Computed values

r2SCAN with hybrid band edges gives the interface between a-Al0.8B0.2O1.5 and single-layer MoS2 (remark: a learned potential made the glass; this method failed its lab check) an electron barrier of 2.609 eV and a hole barrier of 2.985 eV.
HSE06 + spin-orbit coupling predicts that ZnO/Mg0.125Zn0.875O on Al0.1875Ga0.8125N(10−10) (remark: this method failed a lab check: barrier for holes) has a hole barrier from the first layer into the second of 0.117 eV.
r2SCAN+rVV10 with HSE06 band edges gives the AgScSe2(10-12) [P-3m1]/Sr2Ge(010) [Pnma] heterojunction a valence offset (film less substrate) of -0.78 eV and a conduction offset (film less substrate) of -0.21 eV.
HSE06 gives Ge substituting for Si at the Sc3Si5(11-20)/Si(001) interface (1.12×10¹⁴/cm²) (remark: an idealized interface; the same calculation in r2SCAN failed its lab check) a segregation energy (from the interior of Si) of -0.21 eV, a segregation energy (from the interior of Sc3Si5) of -0.16 eV, a partition energy (inside Sc3Si5 less inside Si) of -0.05 eV and a shift of the electron barrier (doped less clean) of 0.02 eV.
r2SCAN predicts that an Y2C/AlN(000-1) Schottky contact has an interface energy of -0.07 J/m².
r2SCAN+rVV10 with HSE06 band edges predicts that the La2Hf2O7(110) [Fd-3m]/C(110) [Fd-3m] heterojunction has a valence offset (film less substrate) of -1.48 eV and a conduction offset (film less substrate) of -0.88 eV.
HSE06 predicts that S in place of N at the interface of Pt(311) on GaN(10-10) (2.02×10¹⁴ per cm²) (remark: a lone dopant may differ; an idealized interface; the same calculation in r2SCAN failed its lab check on Si and Ge) has an energy relative to the main interface site (in place of N, in the interior of GaN) of 2.74 eV, an energy relative to the main interface site (in place of N, in the third atomic layer of GaN) of 0.94 eV and an energy relative to the main interface site (in place of N, in the first atomic layer of GaN) of 0.00 eV.
r2SCAN+rVV10 predicts that the Ni(001)/CaWO4(001) interface has a spacing of 1.64 Å.
r2SCAN+rVV10 predicts that NbRuSb(110) [F-43m] on a HfO2(110) [Fm-3m] substrate has a work of separation of 1.97 J/m², a shortest distance across of 1.96 Å and an interface dipole of 1.37 eV.
HSE06 + spin-orbit coupling predicts that the Ga0.875In0.125Sb/In0.125Al0.1875Ga0.6875Sb heterojunction, (001) orientation, at the in-plane lattice constant of GaSb has an electron barrier from the first layer into the second of 0.183 eV, a hole barrier from the first layer into the second of 0.082 eV, a calculated first layer's gap of 0.453 eV and a calculated second layer's gap of 0.717 eV.
r2SCAN+rVV10 predicts that Pm-3m ZrRh3(100) on Pnma NiGe(001) has a work of separation of 3.76 J/m², a shortest distance across of 2.33 Å and a contact potential of 0.18 eV.
r2SCAN+rVV10 gives TiTc(110) [Pm-3m] on a BaBiO3(111) [C2/m] substrate (remark: this method failed a lab check: work of separation) a work of separation of 3.87 J/m².